Simulation summary

formula, symmetry, theory, result
ScYS3, "R3c, no. 161", r2SCAN, hole conductivity effective mass (directional harmonic mean) 0.569 m_e
Mg2YSi2, "P4/mmm, no. 123", HSEsol, computed band gap 0.00 eV